Simulation summary

gaseous Cu(nacnac)(py), nacnac: N,N'-dimethyl-2,4-pentanediiminato, py: pyridine by PBE0-D3(BJ) → shortest Cu-N distance (centre to ligand) 1.910 Å, longest Cu-N distance (centre to ligand) 1.930 Å, intrinsic atomic orbital charge on the central Cu 0.72 e, Bader charge on the central Cu 0.65 e